Calculated properties

[r2SCAN-D4//ωB97X-D3(BJ)] gas-phase abstraction Ru(acac)2(CO)2 + H → Ru(CH3C(O)CHC(CH2)O)(acac)(CO)2 + H2, acac: acetylacetonate (remark: the same calculation in ωB97M-V missed its lab check on transition metals' reaction enthalpies): reaction enthalpy at 298 K = -56.6 kJ/mol
[PBE0-D3(BJ)//ωB97X-D3(BJ)] gaseous CH3F, name: fluoromethane: vertical ionization energy = 12.97 eV, adiabatic ionization energy = 12.16 eV
[DD-r2SCAN] beta-Si3N4 [P63/m], Mg on Si's site next to O on N's site, in its lowest form at each charge (remark: not checked against measurements): transition level above valence band (+1/0) = 0.57 eV, pressure coefficient of the transition level's height above the valence band (+1/0) = -4 meV/GPa, pressure coefficient of the transition level's depth below the conduction band (+1/0) = 18 meV/GPa
[HSE06 on r2SCAN geometries] GaAs [F-43m], ordered alloy with Si on 1 of 8 As sites, neutral Ga8As7Si cell of symmetry F-43m, in tension along [111], other stresses relaxed (remark: on a coarse k-mesh that may miss the band edges): band gap (from the highest filled to the lowest empty level, so zero if the guest adds carriers, at r2SCAN's highest stress) = 0.00 eV